crystal; symmetry; system; theory; result
CoPtGeSi; Pm, no. 6; Ga-on-Si substitution (Ga_{Si}) (site 1 of 2), 25% Ga; DFT (PBE); "lattice parameter a 5.414 Å; b 3.486 Å; unit-cell parameter c 6.162 Å; doped-site bond distance d_avg, averaged over the 8 nearest neighbours 2.639 Å; atomic volume change ΔΩ/Ω_0 1.277 %"
SrCa2F6; Immm, no. 71; -; DFT (PBE); conduction-band effective mass 0.54 m_0